r2SCAN with HSE06 band edges predicts that a P atom occupying an O lattice site in rutile SnO2 [#136] (remark: the host's gap may be too narrow; this method missed its lab check) has an ε(+1/0) − Ev of 2.72 eV and an Ec − ε(+1/0) of 0.13 eV. r2SCAN+rVV10 predicts that Cd-doped antipolar orthorhombic Pbca ZrO2 with 3.12% Cd on the cation sites and 1.56% charge-compensating O vacancies on the O sites (stress-free, one quasi-random Zr31CdO63 cell) has a CN_eff(Cd) of 5.8, an average first-shell bond length of Cd of 2.284 Å, a CN_eff(Zr) of 6.7, an average first-shell bond length of Zr of 2.146 Å, a CN_eff(O) of 3.4 and an average first-shell bond length of O of 2.146 Å. ωB97X-D3(BJ) gives gaseous Co(SiH3)(CO)2 (name: dicarbonyl(silyl)cobalt) (remark: a ground state's spin is unsure) a zero-point vibrational energy (ZPVE) of 1.069 eV. harmonic transition-state theory on RPBE//rev-vdW-DF2 gives the reaction RuF* → Ru* + F* on Ru(0001) precovered with 9.8 NH per nm² (1.02 nm² cell) (remark: the layer rearranges into a higher form than its reference, and a lower one may exist; the barrier may be too high, as the path starts above the reactants' lowest state) a common logarithm of the rate constant of the back reaction in s⁻¹ per site, at 300 °C and unit coverages of 6.3. r2SCAN-D4//ωB97X-D3(BJ) predicts that the reaction CF3CHFCHF2(g) + e⁻ → CHF2CHCF3(g) + F⁻(g) (parent molecule: 1,1,1,2,3,3-hexafluoropropane) (remark: not checked against measurements) has a thermodynamic threshold (T = 0 K) of 1.21 eV. PBEsol (partly with r2SCAN force constants) + T-matrix and Boltzmann transport predicts that Cu on B's site in BN [F-43m] (charge -2, no free-carrier scattering, 1e20 defects/cm³, 300 K, relaxation-time approximation) (remark: the same calculation in r2SCAN missed its lab check on dopants that give free carriers; the defect's scattering is probably a little low; from a small supercell, whose images affect the defect strongly) has a phonon frequency at 50% thermal conductivity accumulation of 10 THz and a phonon mean free path Λ corresponding to a normalized cumulative thermal conductivity of 50% of 110 nm. r2SCAN on r2SCAN+rVV10 geometries gives one HF molecule in organosilicate glass (SiCOH) with CH3/Si = 2/3 (Si27C18O45H54 model) (remark: not checked against measurements; the glass is a bond-switching model; in some cells what the saddle joins is unconfirmed, or a lower path may be missing, or the top is approximate, as no saddle converged, or the gas only turns or shifts at the saddle, or one of the path's saddles is unconfirmed, so the barrier may be too low) an energy barrier for permeation from the gas phase to the highest saddle point on the most favourable path through the glass, median across 5 simulation cells of -0.11 eV and a median percolation barrier for diffusion through 5 glass cells, each measured from its deepest site of 0.35 eV. HSE06 hybrid DFT gives Pca2₁ ZrO2 with 6.25% Ce on the cation sites (stress-free, one quasi-random Zr30Ce2O64 cell) (remark: not checked against measurements) a mean high-frequency relative permittivity of 4.75. r2SCAN meta-GGA gives Cl bound to the Ni vacancy in Ni3Al [#221] (Cl next to 4 Ni and 4 Al) (remark: run without spin, though r2SCAN would give the crystal moments) a lowest of the three local vibrational mode energies of Cl (host atoms fixed) of 27 meV, a second-lowest of the three local vibrational mode energies of Cl (host atoms fixed) of 33 meV and a highest vibrational mode energy ħω of Cl (host atoms fixed) of 33 meV. r2SCAN+rVV10//rev-vdW-DF2 gives surface decomposition of CH3CH2CH2CH2* to CH3CH2CH2CH* + H* on the Si termination of tetragonal-phase WSi2(112) (remark: the same calculation in rev-vdW-DF2 missed its lab check; the barrier may be too low, as DFT didn't follow the whole path) an activation energy (Ea) relative to the adsorbed reactant state of 1.57 eV. DD-r2SCAN predicts that a defect pair of an O vacancy and a Nb atom occupying a Hf lattice site in baddeleyite-type HfO2 (on the O site with 4 Hf neighbours at a mean 2.20 Å, net spin 2 μB at charge -1 and 1 μB at charge -2) (remark: such values missed their lab check) has a vertical defect-to-conduction-band transition energy, initial charge -2 of 1.48 eV. r2SCAN meta-GGA predicts that an O atom (neighbours Ga at 1.81 Å (which has 3 O), Ga at 1.83 Å (3 O), Zn at 2.04 Å (4 O); 2.63 Å from the defect) at an O vacancy holding one H (charge 0; as H on metal; the missing O was bonded to 1 Ga and 3 Zn; nearest metals Ga at 1.8 Å, Zn at 1.9 Å, Zn at 2.2 Å, Zn at 2.7 Å and Zn at 3.3 Å) in amorphous In-Ga-Zn-O (In:Ga:Zn = 1:3:6) (remark: not checked against measurements; a learned potential made the glass; this form is never the stable one in HSE06) has a ¹⁷O isotropic hyperfine coupling constant of -39.6 MHz, a principal value of A(¹⁷O) with the smallest magnitude of -27.8 MHz, an intermediate-magnitude principal value of the ¹⁷O hyperfine tensor of -28.2 MHz and a largest-magnitude principal value of the ¹⁷O hyperfine tensor of -62.9 MHz. r2SCAN + T-matrix and Boltzmann transport gives a Mo atom occupying a Ga lattice site in ZB GaAs (charge +1, 2 unpaired electrons, no free-carrier scattering, 1e20 defects/cm³) (remark: this method missed its lab check on dopants that give free carriers; the defect's scattering is probably a little low; leaves out scattering by the defect's spin or reorientation) a lattice thermal conductivity at 300 K with a boundary scattering length of 20 nm of 6.10 W/mK, a lattice thermal conductivity at 300 K with a boundary scattering length of 100 nm of 12.8 W/mK and a lattice thermal conductivity at 300 K with a boundary scattering length of 1000 nm of 23.2 W/mK. r2SCAN+rVV10//rev-vdW-DF2 predicts that Zn(C2H5)F* dissociation to Zn(C2H5)* + F* at the (111) surface of iridium (remark: this method puts whole depositions too far uphill) has a reaction energy at infinite separation of the adsorbed species of 0.27 eV. r2SCAN+rVV10//rev-vdW-DF2 gives Al(EtCp)(CH3)2 adsorbed on Al/Ir-terminated IrAl(110) (remark: the same calculation in rev-vdW-DF2 missed its lab check) a ΔE_ads (negative for stable adsorption) of -3.75 eV and an E_f [reference phases: Al(s), CH4(g), H2(g)] of 5.46 eV. RPBE + defect scattering theory gives Cl substituting for W in an off-center position in Al5W [#182] (remark: not checked against measurements; only the initial slope, as a whole at.% may add far less) an orientationally averaged specific residual resistivity (dilute limit) of 100 μΩ cm per at.%. transition-state theory on HSE06-D3(BJ)//r2SCAN+rVV10 gives the ligand transfer F* + Al(CH3)3 → CH3* + AlF(CH3)2, which hands CH3 to the added Al atom (originally bonded to 5 F) on α-AlF3(01-12) with a single AlF3 ad-unit (1.92 nm² cell) (remark: r2SCAN+rVV10 missed its lab check on barriers; a higher saddle may lie on the way; much of the barrier may be the way back from a partly reacted state; the barrier may be largely the molecule's release from another site; the products lie above the transition state) a log10(rate/s⁻¹) per free site, from the gas at 1 Torr and 350 °C of 2.2, a log10 of the rate constant (s⁻¹) from the adsorbed state at 150 °C of -2.9, a log10 of the rate constant (s⁻¹) from the adsorbed state at 250 °C of 0.4 and a log10 of the rate constant (s⁻¹) from the adsorbed state at 350 °C of 2.7. DD-PBE0 on HSE06 geometries predicts that Ni in an interstitial position in hexagonal GaN (charge +1, spin 1/2, about Cs symmetry, nucleus: Ga with 4 N at 1.90 to 2.10 Å and 1 Ni at 2.31 Å, 2.31 Å from the atom with the most spin, mean of 2 alike) (remark: the isotropic part lacks core polarization) has an isotropic hf interaction constant a of ⁶⁹Ga of -33.8 MHz and a Ga-69 dipolar hyperfine constant A_dip (A∥ = A_iso + 2A_dip) of 2.98 MHz. ωB97M-V/SMD//B3LYP-D4 predicts that Si–Si scission by HF2⁻(aq) at Si(OH)-Si in the Si(100) cluster model (dimer backbond, H-terminated Si9 cage) (3 further explicit waters, etchant at 1 mol/L, associative path) (remark: this method missed its lab check; the change with temperature is unreliable) has a ΔG‡ at 80 °C (maximum rise in G from the reactants or any prior minimum) of 67.6 kJ/mol and a lg(k/s⁻¹) per bond from Eyring theory at 80 °C and c(etchant) = 1 mol/L of 2.9. r2SCAN-D4//ωB97X-D3(BJ) predicts that the gas-phase dissociation TaCl4(NHtBu) → TaCl3(NHtBu) + Cl (remark: not checked against measurements) has a ΔE_diss(0 K) of 3.87 eV. ωB97X-D3(BJ) gives gaseous PbH3⁻ (singlet, anion of: lead trihydride) a harmonic vibrational frequency of mode 1 of 6 (ascending order) of 707 cm^-1, a harmonic vibrational frequency of mode 2 of 6 (ascending order) of 707 cm^-1, a harmonic vibrational frequency of mode 3 of 6 (ascending order) of 707 cm^-1, a harmonic vibrational frequency of mode 4 of 6 (ascending order) of 1459 cm^-1, a harmonic vibrational frequency of mode 5 of 6 (ascending order) of 1460 cm^-1 and a harmonic vibrational frequency of mode 6 of 6 (ascending order) of 1463 cm^-1. RPBE ΔSCF on r2SCAN+rVV10 geometries gives an S atom (in C2H5S; bonded to C, and to 2 Si of the surface) of reacted EtSH (split into C2H5S (on Si) and H (on Si)) on bare NiSi(010), in the setting Pnma, whose b is the shortest axis (coverage 0.89 per nm²) (remark: its lab check passed, but had no case like this; the thin slab distorts; the surface is metastable, as it has a lower form; other products may be lower) an EB(S 2p3/2) (EF = 0, calibrated to one experimental line) of 162.77 eV. transition-state theory on ωB97M-V//r2SCAN+rVV10 predicts that the reaction O-H* + SiMe3(OMe) → O-SiMe3* + MeOH (SiMe3(OMe) = methoxytrimethylsilane) on a-Al2O3 (7.2 OH/nm²) (1.11 nm² cell, gas at 10 Pa) (remark: not checked against measurements; one patch of a glass that a learned potential made; the slab has a lower form) has a kB T² d ln k_des/dT for the gaseous product at 250 °C of 0.71 eV and a 250 °C desorption rate constant of the gaseous product, as log10(k/s⁻¹) of 11.1. RPBE//rev-vdW-DF2 gives CH2N* dissociation to HCN* + H* at the (110) surface of tungsten (remark: not checked against measurements) a reaction energy at infinite separation of the adsorbed species of -0.79 eV. rev-vdW-DF2 predicts that the reaction 3 IrF6(g) + 19/2 SiH3N(CH3)2(g) → Ir3Si5(s) + 9/2 SiF4(g) + 19/2 HN(CH3)2(g) + 19/2 H2(g) (remark: this method missed its lab check, putting depositions too far uphill) has a ΔE_elec of reaction of -44.39 eV, a reaction free energy at 200 °C with each gas at 1 bar of -49.68 eV, a reaction free energy at 300 °C with each gas at 1 bar of -50.84 eV and a reaction free energy at 400 °C with each gas at 1 bar of -51.99 eV. HSE06 hybrid DFT gives an O vacancy in cubic Y2O3 [#206] (in its lowest form at each charge) (remark: the supercell may bias an open shell's anisotropy; not checked against measurements) a thermodynamic transition level ε(+2/+1) relative to the valence band maximum at a hydrostatic volumetric strain of -1.5% of 3.020 eV, a thermodynamic transition level ε(+2/+1) relative to the valence band maximum at a hydrostatic volumetric strain of +1.5% of 3.088 eV, a defect level (+2/+1) above Ev with -2% biaxial strain in the (001) plane, in the energetically preferred orientation of 3.000 eV, a defect level (+2/+1) above Ev with +2% biaxial strain in the (001) plane, in the energetically preferred orientation of 3.064 eV, a thermodynamic transition level (+2/+1) relative to the valence band maximum, uniaxial stress along [110] giving -1% strain, energetically preferred orientation of 3.055 eV and a thermodynamic transition level (+2/+1) relative to the valence band maximum, uniaxial stress along [110] giving +1% strain, energetically preferred orientation of 3.069 eV. harmonic transition-state theory on optB88-vdW//rev-vdW-DF2 predicts that the reaction Ru(tmm)* → Ru* + tmm* on Ru/Si-terminated CsCl-type RuSi(110) (tmm: trimethylenemethane) (remark: the same calculation in rev-vdW-DF2 missed its lab check on barriers) has a decadic logarithm of the forward rate coefficient in s⁻¹ at 200 °C of -5.5, a decadic logarithm of the forward rate coefficient in s⁻¹ at 300 °C of -2.3, a decadic logarithm of the forward rate coefficient in s⁻¹ at 400 °C of -0.1 and a common logarithm of the rate constant of the back reaction in s⁻¹ per site, at 300 °C and unit coverages of 4.4. PBE0-D3(BJ) on r2SCAN+rVV10 geometries predicts that one He atom in amorphous HfAl2O5 network (at one cell's bottleneck, in a ring of 2 Al, 2 Hf and 4 O atoms, centred 1.59 Å from the nearest atom of the undisturbed glass, closest contact He to O 1.99 Å) (remark: not checked against measurements; a learned potential made the glass) has an activation energy for permeation, from the gas phase to the top of the easiest path through the glass of 1.69 eV and a diffusion barrier (highest point on the lowest-barrier path through the glass, relative to the lowest-energy site) of 1.43 eV. r2SCAN with semicore states predicts that an In atom (bonded to 6 O at 2.07 to 2.41 Å) in amorphous In-Ga-Zn oxide (In:Ga:Zn = 3:1:2) (defect-free, quenched sample 4) (remark: such values missed their lab check, which had only other elements; a learned potential made the glass) has an indium-115 quadrupolar coupling C_Q of 240 MHz. DFT (PBEsol) predicts that an H interstitial at the Σ5 (310)/[001] symmetric tilt GB in Cu3Au-type Al3Sc (one solute atom per 1.06 nm²) (remark: not checked against measurements) has a minimum segregation energy over all sites, referenced to an interstitial site in bulk Al3Sc (negative = attractive) of -0.71 eV. ωB97M-V//ωB97X-D3(BJ) predicts that the gas-phase dissociative ionization e⁻ + c-C5F10 → C5F9 (SMILES F[C]1C(F)(F)C(F)(F)C(F)(F)C1(F)F) + F⁺ + 2 e⁻ (parent molecule: decafluorocyclopentane) has a thermodynamic threshold (T = 0 K) of 22.20 eV. PBE0-D3(BJ)//ωB97X-D3(BJ) predicts that the gas-phase dissociative ionization e⁻ + Hacnac → CH3NHC(CH2)CHC(O)CH3 + H⁺ + 2 e⁻ (parent molecule: 4-methylamino-3-penten-2-one) has a thermodynamic threshold (T = 0 K) of 17.37 eV.